Calculated properties

Q: What does PBEsol+DMFT give for the (11-20) MnHgSe2 surface (R-3m, No. 166) (8.4 Å slab)?
A: The largest lasting moment of a d shell in the paramagnet is 3.506 μB and the largest instantaneous moment of a d shell is 3.701 μB.

Q: What does TM give for an In_Al center in Pd2CuAl4 (P4/mmm, No. 123) (1 in every 16 substituted)?
A: The density of states within about 0.4 eV of the Fermi level is 0.306 states/eV per atom.

Q: What does DFT-r2SCAN give for the (11-20) surface of Ti4C2SbP (P-6m2) (6.3 Å film)?
A: The surface energy is 2.01 J/m².

Q: What does DFT-HSE06 give for Zr2ZnPd8Ag (I4mm) (middle pair) (remark: doubtful: it includes the strain energy of another functional's geometry)?
A: The interaction energy of the pair (negative for attraction) is -1.022 eV.

Q: What does TM give for a W_Hf center in AlB2-type HfB2 (P6/mmm, No. 191) (1 in every 8 substituted)?
A: The substitution energy is 2.70 eV.

Task: estimate the BEEF-vdW result for the (100) NbCuAl surface (I4mm, No. 107) (8.6 Å slab).
Answer: calculated band gap 0.00 eV

Q: What does DFT-PBEsol give for CoCu6 (R-3m, No. 166)?
A: The formation energy is 0.04 eV per atom.

Q: What does DFT-PBEsol give for Pd8AuIn2 (Immm, No. 71)?
A: The density of states within about 0.4 eV of the Fermi level is 0.669 states/eV per atom.

Task: estimate the DFT-r2SCAN result for the (001) Ti2Sn surface (Pnma, No. 62) (8.6 Å slab).
Answer: mean distance to the nearest neighbour 2.808 Å, distance between the film's outermost nuclei 7.174 Å and shortest distance between two atoms 2.749 Å

Task: estimate the PBEsol+DMFT result for an As_O center (site 7 of 7) in Zn3Mo2O9 (P2_1/m, No. 11) (1 in every 18 substituted).
Answer: largest lasting moment of a d shell in the paramagnet 0.206 μB and largest instantaneous moment of a d shell 1.627 μB

Task: estimate the DFT (LDA) result for a 2D form of Hf3S4SeTe (Cm, No. 8) (layer count 1).
Answer: electron affinity 5.21 eV

Q: What does EAM (force field) give for the (110) Fe3Pt2Ni surface (P4/mmm, No. 123) (5.6 Å slab)?
A: The surface energy is 2.39 J/m².